The initial uptake of tricarbonyl(trimethylenemethane)ruthenium after the inhibitor acetic acid (100 Pa; a layer with a one-molecule gap in each cell wherever it stays) on wurtzite CoO(0001) with 5.7 bridging OH per nm² (a model of cobalt's native oxide) versus amorphous SiO2 with 4.1 OH per nm² (precursor gas at 10 Pa) was studied in transition-state theory on HSE06-D3(BJ)//r2SCAN+rVV10 (no better than guessing on published processes) (remark: r2SCAN+rVV10 missed its lab check on sticking probabilities; first steps on ideal surfaces, not a film's selectivity; one patch of a glass that a learned potential made; the limits are for a further step that takes 1 s or no time; the reference surface relaxed to a lower form; the slab has a lower form; this approach missed its lab check on selectivity; uptake on oxidised Co may be too high), where its lower limit of the base-10 logarithm of the rate of uptake on oxidised Co relative to that on SiO2 at 250 °C equals -4.5 and its upper limit of the base-10 logarithm of the uptake rate on oxidised cobalt relative to SiO2 at 250 °C equals -1.5.